Within PET-OMat-S (machine-learned potential), Ga2TeSe in P3m1 (P3m1 order with 33% unlike pairs) (remark: doubtful: it includes the strain energy of another functional's geometry) is found to have a relative energy vs. the P3m1 ordering with 0% heteroatomic pairs of -1.628 meV per atom.